r²SCAN gives an O atom (bonded to 1 In and 2 Ga; 3.60 Å from the defect) at interstitial H (charge -1; as a hydroxyl; nearest metals In at 2.4 Å, Ga at 2.6 Å, In at 2.8 Å, Ga at 3.1 Å and Ga at 3.3 Å) in amorphous In-Ga oxide (In:Ga = 1:1) (remark: such values missed their lab check; a learned potential made the glass; metals trap two of the electrons, and in HSE06 such forms are almost never as stable as charge +1) a ¹⁷O QCC (C_Q) of -6.13 MHz and an electric field gradient asymmetry parameter of 0.82.
LAK on r²SCAN geometries predicts that an O atom (bonded to 2 In and 1 Ga; 3.14 Å from the defect) at an O vacancy holding one H (charge +1; as H on metal; the missing O was bonded to 1 In, 2 Ga and 1 Zn; nearest metals Ga at 1.8 Å, In at 2.0 Å, Ga at 2.6 Å, Zn at 3.1 Å and Ga at 3.2 Å) in amorphous In-Ga-Zn oxide (In:Ga:Zn = 3:2:1) (remark: such values missed their lab check; a learned potential made the glass) has a ¹⁷O QCC (C_Q) of 4.08 MHz.
HSE06 on r²SCAN geometries gives an O atom (bonded to 1 In and 2 Ga at 1.83 to 2.13 Å) in a-In-Ga-O (cation ratio In:Ga = 1:5) (defect-free, quenched sample 6) (remark: such values missed their lab check; a learned potential made the glass) a ¹⁷O QCC (C_Q) of 6.29 MHz.
HSE06 on r²SCAN geometries predicts that an O atom (bonded to 2 In and 2 Zn; 3.60 Å from the defect) at interstitial H (charge -1; as a hydroxyl; nearest metals Zn at 2.5 Å, Zn at 2.6 Å, In at 2.7 Å, In at 2.7 Å and In at 2.8 Å) in a-In-Zn-O (cation ratio In:Zn = 5:1) (remark: such values missed their lab check; a learned potential made the glass; it may ionize in a larger cell; metals trap two of the electrons, and in HSE06 such forms are almost never as stable as charge +1) has a ¹⁷O QCC (C_Q) of -2.45 MHz.
HSE06 on r²SCAN geometries gives an O atom (bonded to 1 Ga and 3 Zn at 1.90 to 2.12 Å) in a-Ga-Zn-O (cation ratio Ga:Zn = 1:1) (defect-free, quenched sample 8) (remark: such values missed their lab check; a learned potential made the glass) a ¹⁷O QCC (C_Q) of -1.51 MHz.
r²SCAN gives an O atom (bonded to 1 Ga and 2 Zn at 1.83 to 2.00 Å) in a-Ga-Zn-O (cation ratio Ga:Zn = 2:1) (defect-free, quenched sample 4) (remark: such values missed their lab check; a learned potential made the glass) a ¹⁷O QCC (C_Q) of -3.56 MHz and an electric field gradient asymmetry parameter of 0.41.
HSE06 on r²SCAN geometries predicts that an O atom (bonded to 1 Ga and 2 Zn at 1.84 to 1.94 Å) (the higher in coupling of 2 such) in a-Ga-Zn-O (cation ratio Ga:Zn = 1:2) (defect-free, quenched sample 5) (remark: such values missed their lab check; a learned potential made the glass) has a ¹⁷O QCC (C_Q) of 5.49 MHz.
LAK on r²SCAN geometries predicts that an O atom (bonded to 2 In and 2 Zn; 3.32 Å from the defect) at interstitial H (charge -1; as H on metal; nearest metals Zn at 1.6 Å, Zn at 1.9 Å, In at 2.2 Å, Zn at 3.0 Å and In at 3.4 Å) in amorphous In-Zn oxide (In:Zn = 1:2) (remark: such values missed their lab check; a learned potential made the glass; usually not the lowest form at this charge) has a ¹⁷O QCC (C_Q) of -1.84 MHz.